First-principles data

interstitial Ga near the a-HfO2/a-In3GaZn2O8 interface, 0.0 Å into the amorphous In3GaZn2O8 from interface 2, bonded to 4 O at charge +3, bonded to 1 Ga + 3 O at charge +1 by TASK (remark: one site in one model; shallow levels aren't counted; includes a wider rearrangement of the stack) -> stable charge state q for any E_F in the a-In3GaZn2O8 gap 3 e